Calculated properties

We ran PET-OMat-S (machine-learned potential) on hcp Ag (space group P6₃/mmc) (-3% biaxial strain in the (0001) plane) and found that its lowest zone-centre optic mode frequency (negative when imaginary) is 56.17 1/cm.

We ran SevenNet-0 (machine-learned potential) on W₃PtSi₅ (space group Imm2) and found that its lowest zone-centre optic mode frequency (negative when imaginary) is 67.73 1/cm.

When CuPt-ordered Ga₀.₅Al₀.₅As is calculated with r2SCAN meta-GGA, the lowest zone-centre optic mode frequency (negative when imaginary) is 68.60 1/cm.

We ran PET-OMat-S (machine-learned potential) on ReO3-type WO₃ (+0.75% biaxial strain in the (001) plane) and found that its lowest zone-centre optic mode frequency (negative when imaginary) is -72.11 1/cm.

When NaBiSn₂O₆ (space group P4mm) is calculated with DFT (PBE), the lowest zone-centre optic mode frequency (negative when imaginary) is -76.93 1/cm, the average ε_∞ is 4.755 and the directionally averaged long-wavelength refractive index is 2.181.

We ran DFT (PBE) on ordered Hf₀.₅Ti₀.₅O₂ (space group I4₁/amd) (on the lattice of HfSiO4) and found that its lowest zone-centre optic mode frequency (negative when imaginary) is -119.6 1/cm, its average ε_∞ is 4.921, its directionally averaged long-wavelength refractive index is 2.218 and its optical anisotropy Δn (n_e − n_o) is 0.169. As measured, Hf0.5Ti0.5O2 (orthorhombic, Pbcn) has a refractive index of 2.2 (film, at 550 nm, annealed, XPS Hf:Ti 0.38:0.62).

We ran PET-OMat-S (machine-learned potential) on MoNi3Ge2Si2 (space group Pm) and found that its lowest zone-centre optic mode frequency (negative when imaginary) is 109.3 1/cm.

When RuAl₂ (space group I4/mmm) (-1.5% uniaxial strain along [100]) is calculated with DFT (PBEsol), the lowest zone-centre optic mode frequency (negative when imaginary) is 254.0 1/cm.

We ran PW91 on CoAgZn2 (space group P4/mmm) (+1% biaxial strain in the (001) plane, other dimensions held) and found that its lowest zone-centre optic mode frequency (negative when imaginary) is 91.37 1/cm.

When ordered BaZr₀.₅Ti₀.₅O₃ (space group P4mm) (-1.5% biaxial strain in the (001) plane) is calculated with DFT (PBEsol), the lowest zone-centre optic mode frequency (negative when imaginary) is 90.19 1/cm, the average ε_∞ is 5.338, the directionally averaged long-wavelength refractive index is 2.310 and the optical anisotropy Δn (n_e − n_o) is -0.100.

When h-BN (space group P6₃/mmc) is calculated with rev-vdW-DF2, the lowest zone-centre optic mode frequency (negative when imaginary) is 36.19 1/cm.

We ran vdW-DF-cx on BiTaO₄ (space group Cmmm) and found that its lowest zone-centre optic mode frequency (negative when imaginary) is -103.3 1/cm.